{"formula": "α-cristobalite SiO2 (101) with a trimethylsiloxy grafting density of 2.4 nm⁻² and a surface OH density of 2.4 nm⁻²", "case": "C atom (bonded to 3 H and Al; one of 2 alike) of intact adsorbed AlMe2(OiPr), surface coverage 0.61 nm⁻²", "xc": "PBEsol ΔSCF on r2SCAN+rVV10 geometries", "remark": "not checked against measurements; one of several forms of this termination", "C 1s core-electron binding energy shift (ΔCEBE) relative to C attached to 3 H and Al in an isolated (CH3)2AlOCH(CH3)2 molecule [eV]": -2.20}